Simulation summary

We ran ωB97X-D3(BJ) on gaseous VCl3(NEt2) (name: trichloro(diethylamido)vanadium) and found that its Hirshfeld charge on the V atom is 0.35 e, its least positive Hirshfeld charge on one Cl atom is -0.17 e, its most positive Hirshfeld charge on one Cl atom is -0.15 e, its Hirshfeld charge on the diethylamido ligand is 0.15 e, its Hirshfeld spin population on the V atom is 1.07 and its lowest Hirshfeld spin population on one Cl atom is 0.02.